Computed values

Task: estimate the r2SCAN meta-GGA result for an O atom (bonded to 2 In and 1 Ga at 1.81 to 2.18 Å) in amorphous In-Ga oxide (In:Ga = 2:1) (defect-free, quenched sample 3) (remark: such values missed their lab check; a learned potential made the glass).
Answer: ¹⁷O quadrupolar coupling constant C_Q 5.30 MHz and quadrupolar asymmetry 0.05

Task: estimate the LAK on r2SCAN geometries result for an O atom (of a hydroxyl; neighbours Zn at 1.96 Å (which has 5 O), Ga at 2.10 Å (5 O), Zn at 2.40 Å (5 O); H at 0.973 Å; 0.97 Å from the defect) at interstitial H (charge +1; as a hydroxyl; nearest metals Zn at 2.4 Å, Ga at 2.7 Å, Zn at 2.8 Å, Ga at 2.8 Å and Zn at 2.9 Å) in underdense amorphous InGaZnO₄ of density 5.53 g/cm³ (remark: such values missed their lab check; a learned potential made the glass).
Answer: ¹⁷O quadrupolar coupling constant C_Q -6.90 MHz and quadrupolar asymmetry 0.70

Task: estimate the HSE06 on r2SCAN geometries result for an O atom (bonded to 4 Zn at 1.95 to 2.06 Å) in amorphous In-Ga-Zn oxide (In:Ga:Zn = 1:3:6) (defect-free, quenched sample 6) (remark: such values missed their lab check; a learned potential made the glass).
Answer: ¹⁷O quadrupolar coupling constant C_Q 2.56 MHz

Q: What does HSE06 on r2SCAN geometries give for an O atom (bonded to 2 Ga and 1 Zn at 1.84 to 1.90 Å) in amorphous In-Ga-Zn oxide (In:Ga:Zn = 2:3:1) (defect-free, quenched sample 5) (remark: such values missed their lab check; a learned potential made the glass)?
A: The ¹⁷O quadrupolar coupling constant C_Q is 5.70 MHz.

Task: estimate the LAK on r2SCAN geometries result for an O atom (bonded to 3 Ga; 2.72 Å from the defect) at interstitial H (charge -1; as H on metal; nearest metals Ga at 1.6 Å, Zn at 1.8 Å, Zn at 3.0 Å, Ga at 3.4 Å and Ga at 3.4 Å) in amorphous gallium zinc oxide with an atomic Ga:Zn ratio of 2:1 (remark: such values missed their lab check; a learned potential made the glass; usually not the lowest form at this charge).
Answer: ¹⁷O quadrupolar coupling constant C_Q 5.40 MHz

Q: What does HSE06 on r2SCAN geometries give for an O atom (bonded to 1 In and 2 Ga at 1.85 to 2.20 Å) in amorphous oxide with a metal composition of In:Ga:Zn = 1:4:1 (undefected host, quenched structure no. 3) (remark: such values missed their lab check; a learned potential made the glass)?
A: The ¹⁷O quadrupolar coupling constant C_Q is 5.73 MHz.

Task: estimate the r2SCAN meta-GGA result for an O atom (bonded to 3 Ga; 3.06 Å from the defect) (the lower in coupling of 2 such) at an O vacancy (charge 0; the missing O was bonded to 1 In and 2 Ga; nearest metals In at 1.8 Å, Ga at 1.8 Å, Ga at 3.0 Å, Ga at 3.1 Å and Ga at 3.5 Å) in amorphous indium gallium oxide with an atomic In:Ga ratio of 1:5 (remark: such values missed their lab check; a learned potential made the glass).
Answer: ¹⁷O quadrupolar coupling constant C_Q 4.56 MHz and quadrupolar asymmetry 0.74

Q: What does HSE06 on r2SCAN geometries give for an O atom (bonded to 1 In and 2 Ga; 3.43 Å from the defect) at interstitial H (charge +1; as a hydroxyl; nearest metals Ga at 2.5 Å, In at 2.6 Å, Ga at 2.7 Å, Ga at 2.8 Å and In at 3.2 Å) in amorphous indium gallium oxide with an atomic In:Ga ratio of 1:2 (remark: such values missed their lab check; a learned potential made the glass)?
A: The ¹⁷O quadrupolar coupling constant C_Q is 5.56 MHz.